| Crystal | Case | Method | Remark | ETS(covered) − ETS(clean), both relative to the gas phase [eV] |
|---|---|---|---|---|
| reaction Ru(C6H6)(chd)* → Ru(cyclo[CCHCHCHCHCH])(chd)* + H* on Ru(0001) precovered with 3.8 CO per nm² | 1.59 nm² cell, chd: 1,3-cyclohexadiene | RPBE//rev-vdW-DF2 | the clean surface's cell may differ in width | 0.13 |
| splitting of adsorbed H2 into 2 adsorbed hydrogen atoms on the rhodium (111) surface carrying 2.5 cyclopentadienyl groups per square nanometer | 1.57 nm² of surface per periodic cell | RPBE//rev-vdW-DF2 | the clean surface's cell may differ in width; the top lies below the separated reactants or products | 0.26 |
| bromine-assisted abstraction N2H4* + Br* → NH2NH* + HBr* on Mo(110) precovered with 3.6 Br per nm² | 1.12 nm² of surface per periodic cell | optB88-vdW//rev-vdW-DF2 | the same calculation in rev-vdW-DF2 missed its lab check on clean surfaces' barriers; the clean surface's value is doubtful | 0.32 |
| fluorine-assisted abstraction N2H4* + F* → NH2NH* + HF* on Ir(111) precovered with 7.8 F per nm² | 1.03 nm² of surface per periodic cell | rev-vdW-DF2 | this method missed its lab check on clean surfaces' barriers | -1.37 |
| reaction MoCl* → Mo* + Cl* on Si-terminated tetragonal MoSi2(112) precovered with 7.3 Si per nm² | 1.24 nm² of surface per periodic cell | optB88-vdW//rev-vdW-DF2 | the same calculation in rev-vdW-DF2 missed its lab check on clean surfaces' barriers; the saddle has no imaginary mode on a rigid slab; the surface itself rearranges; the layer rearranges into a higher form than its reference, and a lower one may exist; the search may have missed a lower arrangement of the layer | -0.72 |